Computed values

Crystal, Space group, System, Theory, Remark, Result
Al3Pd4La2Si, "P-4m2, #115", "biaxial ε_∥ = +1.6%, (100) plane", HSE06 hybrid DFT, doubtful, density of states within about 0.2 eV of the Fermi level 0.486 states/eV per atom
ZrMgLiNaSe4, "P2/m, #10", -, r2SCAN meta-GGA, -, volume 21.8 Å³ per atom
BiLiBa, "P63/mmc, #194", under +5.4% shear between [0001] and [1-100], QSGW, -, calculated smallest direct gap 1.143 eV
VMo2TaSe8, P3m1, -0.75% uniaxial strain along [11-20], DFT-LDA, -, magnetic moment 0.07 μB per atom